DFT results

[BLYP] ordered Ge0.25Si0.75O2 in C2: mean electron effective mass = 0.60 m_e
[rVV10] β-plumbous oxide in Pbcm, two-dimensional crystal, 1 layer: mean electron effective mass = 0.38 m_e
[DFT (PBEsol)] CdZn3S2O2 in Amm2: mean electron effective mass = 0.15 m_e
[revTPSS] magnesium tin oxide (MgSn3O4) in Pmm2: mean electron effective mass = 0.40 m_e
[SCAN] SnGeS2Se2 in Pm: mean electron effective mass = 0.45 m_e
[DFT (PBE)] yttrium lutetium tantalum oxide (YLuTa2O8) in P2: mean electron effective mass = 2.63 m_e
[AM05] InGa2Al2SbAs4 in Cm (remark: doubtful: the gap is so narrow that the bands may be inverted): mean electron effective mass = 0.03 m_e
[rev-vdW-DF2] ordered GaTe0.5S0.5 in R3m: mean electron effective mass = 0.19 m_e
[DFT-LDA] yttrium scandium aluminum nitride (Y2ScAl3N6) in C2/m: mean electron effective mass = 0.32 m_e
[DFT (PBE)] aluminum indium tungsten oxide (Al5InWO12) in P1: mean electron effective mass = 2.92 m_e
[DFT (PBE)] Mo2SeSTe2, two-dimensional crystal: mean electron effective mass = 0.70 m_e
[optB88-vdW] zirconium tin platinum sulfide (Zr2SnPtS8) in C2/m, two-dimensional crystal, 2 layers: mean electron effective mass = 0.60 m_e